Relaxed structures from a DFT study of the reaction Si2H6* → SiH3SiH2* + H* on Si-terminated NbSi2(10-12) precovered with 9.1 Cl per nm²

They can include metastable forms and reference structures, such as a clean host or a free molecule. Learned potentials proposed many of the starting structures, and made any amorphous part.

A slab (Cl14Nb27Si60), relaxed in rev-vdW-DF2 with the first 45 atoms held:
101
Lattice="14.3393 0 0 -4.658 10.7008 0 0 0 27.5" pbc="T T F"
Si 10.837 1.617 6
Si 6.56 2.243 6.037
Si -0.275 5.184 6
Si 9.787 5.81 6.037
Si 2.952 8.751 6
Si -1.325 9.377 6.037
Si 13.782 0.504 6.487
Si 2.67 4.071 6.487
Si 5.897 7.638 6.487
Nb 8.364 0.541 6.881
Si 4.105 1.081 6.863
Nb 11.592 4.108 6.881
Si 7.332 4.648 6.863
Nb 0.479 7.674 6.881
Si 10.559 8.215 6.863
Nb 0.284 2.986 7.313
Nb 3.511 6.553 7.313
Nb 6.738 10.12 7.313
Nb 1.702 0.082 7.744
Nb 4.929 3.648 7.744
Nb 8.156 7.215 7.744
Si 9.119 3.031 7.763
Si -1.993 6.598 7.763
Si 1.234 10.165 7.763
Si 12.238 1.901 8.138
Si 1.126 5.468 8.138
Si 4.353 9.035 8.138
Si 6.803 2.023 8.588
Si 2.526 2.649 8.626
Si 10.03 5.59 8.588
Si 5.753 6.216 8.626
Si -1.082 9.157 8.588
Si 8.981 9.783 8.626
Si 9.748 0.911 9.076
Si -1.364 4.478 9.076
Si 1.863 8.045 9.076
Nb 4.331 0.947 9.47
Si 0.071 1.487 9.451
Nb 7.558 4.514 9.47
Si 3.298 5.054 9.451
Nb 10.785 8.081 9.47
Si 6.525 8.621 9.451
Nb 10.589 3.393 9.901
Nb -0.523 6.96 9.901
Nb 2.704 10.526 9.901
Nb 12.015 0.486 10.32
Si 5.082 3.415 10.332
Nb 0.899 4.067 10.29
Si 8.343 7.003 10.347
Nb 4.118 7.586 10.279
Si -2.783 10.598 10.33
Si 8.216 2.286 10.707
Si 11.415 5.853 10.678
Si 0.299 9.423 10.716
Si 2.758 2.464 11.145
Si 5.926 5.945 11.203
Si 1.719 6.663 11.226
Si 9.232 9.56 11.242
Si 4.948 10.24 11.229
Si 12.862 3.076 11.315
Si 5.734 1.302 11.663
Si 8.928 4.878 11.685
Si -2.199 8.529 11.757
Nb 3.539 4.95 12.002
Si -0.76 5.383 12.021
Nb 6.764 8.524 11.977
Nb 0.309 1.385 12.053
Si 10.391 1.906 12.115
Si 2.464 9.028 12.113
Nb 6.609 3.729 12.433
Nb 3.342 0.266 12.465
Nb 9.783 7.294 12.545
Nb 7.928 0.837 12.848
Nb 11.144 4.487 12.836
Si 4.445 8.005 12.809
Si 12.095 0.427 12.928
Nb 0.081 7.985 12.904
Si 4.239 2.705 13.139
Si 7.407 6.303 13.077
Si 1.232 5.247 13.173
Si -3.626 10.037 13.294
Si -2.176 6.747 13.379
Si 0.928 10.316 13.525
Si 1.854 2.996 13.664
Si 8.979 3.052 13.685
Cl 4.089 6.336 14.144
Si 13.552 1.746 14.301
Si 6.286 9.307 14.268
Cl 6.771 5.04 14.744
Cl 9.921 5.777 14.717
Cl 9.62 8.833 14.69
Cl 12.483 3.561 14.888
Cl 1.208 6.635 14.896
Cl 4.611 10.49 14.931
Cl -2.073 10.669 14.954
Cl 6.387 0.829 15.118
Cl -1.609 7.609 15.209
Cl 9.166 2.911 15.794
Cl 2.02 3.2 15.788
Cl 13.688 0.974 16.22
Cl 6.762 8.582 16.152
